With r2SCAN, we obtain for In₂Ga₃Sb₅ (I4̄m2) (remark: without LO-TO splitting) a top optical phonon of 217 cm-1. Calculations on CdGa₄Bi₄Te (R3m) ((112̄0) in-plane biaxial strain of +1.5%) with PBEsol (remark: without LO-TO splitting) yield a top optical phonon of 182 cm-1. With PBEsol, we obtain for LiThNSe (R-3m) (+2.25% shear strain between [11-20] and [1-100]) (remark: without LO-TO splitting) a top optical phonon of 557 cm-1. Calculations on PtTiCu₂ (Cmmm) with HSE06 (remark: without LO-TO splitting) yield a top optical phonon of 242 cm-1. With HSE06, we obtain for TiRhCuGa (F4̄3m) ((111) biaxial strain, ε∥ = +2.4%, ε⊥ = 0) (remark: without LO-TO splitting) a top optical phonon of 226 cm-1. With AM05, we obtain for MgHfAu₂ (Fm3̄m) (remark: without LO-TO splitting) a top optical phonon of 247 cm-1. Calculations on ScHfMo₄ (F4̄3m) with optB88-vdW (remark: without LO-TO splitting) yield a top optical phonon of 330 cm-1. With HSE12s+SOC, we obtain for Cs₂PtS₂ (Immm) (remark: without LO-TO splitting) a top optical phonon of 347 cm-1.